First-principles data

cubic GaCuPdIr [F-43m, no. 216], (110) slab, 6.3 Å film
functional: r2SCAN+SOC
remark: doubtful: it includes the strain energy of another functional's geometry
surface energy: 1.8 J/m²

monoclinic MoV<sub>6</sub> [C2/m, no. 12], (100) slab, 17.8 Å film
functional: DFT-PBEsol
surface energy: 3.1 J/m²

monoclinic AgRhSr<sub>4</sub> [C2/c, no. 15], (010) slab, 14.4 Å film
functional: DFT-r2SCAN
surface energy: 0.4 J/m²

rhombohedral CrAgTe<sub>2</sub> [R-3m, no. 166], (11-20) slab, 3.9 Å film
functional: DFT-PBEsol
surface energy: 0.4 J/m²

trigonal TaTiC<sub>2</sub> [P-3m1, no. 164], (10-10) slab, 8.9 Å film
functional: DFT (LDA)
remark: doubtful: it includes the strain energy of another functional's geometry
surface energy: 4.1 J/m²

RhAg8 [I4/mmm], (110) surface, 12.0 Å film
functional: DFT-HSE06
remark: doubtful: it includes the strain energy of another functional's geometry
surface energy: 0.8 J/m²

orthorhombic ordered Ga<sub>0.5</sub>Al<sub>0.5</sub>Sb [Pca2<sub>1</sub>, no. 29], (110) slab, 10.6 Å film
functional: DFT-PBEsol
surface energy: 0.7 J/m²

tetragonal InAg<sub>2</sub>Au [I-4m2, no. 119], (100) slab, 4.2 Å film
functional: HISS
remark: doubtful: it includes the strain energy of another functional's geometry
surface energy: 0.8 J/m²

hexagonal ordered Hf<sub>0.5</sub>Ti<sub>0.5</sub>N [P6<sub>3</sub>/mmc, no. 194], (11-20) slab, 6.1 Å film
functional: DFT-HSE06
remark: doubtful: it includes the strain energy of another functional's geometry
surface energy: 2.7 J/m²

WC-type ZrSe [P-6m2], (11-20) surface, 5.3 Å film
functional: DFT (LDA)
remark: doubtful: it includes the strain energy of another functional's geometry
surface energy: 1.5 J/m²

tetragonal Al<sub>3</sub>Sc<sub>2</sub>La [P4/mmm, no. 123], (110) slab, 9.8 Å film
functional: DFT-HSE06
remark: doubtful: it includes the strain energy of another functional's geometry
surface energy: 1.1 J/m²

orthorhombic CuCa<sub>2</sub>O<sub>3</sub> [Immm, no. 71], (100) slab, 9.7 Å film
functional: DFT-r2SCAN
surface energy: 1.6 J/m²

monoclinic HfCu<sub>2</sub>Tl<sub>2</sub>Se<sub>4</sub> [C2/m, no. 12], (010) slab, 5.8 Å film
functional: DFT-HSE06
surface energy: 0.4 J/m²

tetragonal CuAg<sub>4</sub>La<sub>5</sub> [P4/mmm, no. 123], (101) slab, 14.5 Å film
functional: MACE-MPA-0 (machine-learned potential)
surface energy: 0.8 J/m²

monoclinic IrSb<sub>2</sub> [P2<sub>1</sub>/c, no. 14], (010) slab, 13.1 Å film
functional: DFT-HSE06
remark: doubtful: it includes the strain energy of another functional's geometry
surface energy: 1.3 J/m²

tetragonal UOS [P4/nmm, no. 129], (100) slab, 7.5 Å film
functional: SevenNet-l3i5 (machine-learned potential)
surface energy: 0.7 J/m²